We ran r2SCAN+rVV10 on TiSi(001)/Mg₃P₂(110) (remark: this method failed a lab check: work of separation) and found that its work of separation W_sep is 1.27 J/m2. When Sn(100) on YOF(0001) (rhombohedral oxyfluoride structure) is calculated with r2SCAN+rVV10 with HSE06 band edges, the ΦBn is 3.17 eV. When NiAl(110) on top of MgF₂(100) is calculated with r2SCAN+rVV10, the interface spacing is 2.19 angstrom. We ran r2SCAN+rVV10 on I41/a NbO2(100) on I4/mmm Ba2ZrO4(110) and found that its work of separation W_sep is 1.51 J/m2, its minimum interfacial distance is 1.92 angstrom and its interface dipole potential is 0.78 eV.